Calculated properties

substitutional As on Si site 4 (1 Ni, 2 Ge and 2 Si neighbors) in plane 2 of the amorphous Ni<sub>0.50</sub>(Si,Ge)0.50/Si<sub>0.5</sub>Ge<sub>0.5</sub> interface (sample 4) by r2SCAN → added volume ΔV from the dopant 3.82 Å³, residual energy (dopant removed) 0.0013 eV, residual volume change after dopant removal (absolute value) 0.22 Å³